Compound & Symmetry & Method & Formation energy [eV/atom] \\
\hline
NaSc3Ga4Hf2N10 & R3m & r2SCAN & -1.39 \\
AgAlI$_{3}$Br & Pnma & r²SCAN+rVV10 & -0.69 \\